DFT results

1. α-cristobalite SiO2(101) with 4.9 single silanols per nm², surface O atom (bonded to H and Si, and to Ta of the adsorbate; donating an H bond to O; 0.1 Å below the adsorbate-free surface's top heavy atom) beside intact adsorbed Ta(OEt)5, coverage 0.61 per nm²: r2SCAN on r2SCAN+rVV10 geometries Bader charge on O in the ground state -1.49 e, net Bader charge of the core-ionized oxygen atom, core-hole charge included -0.91 e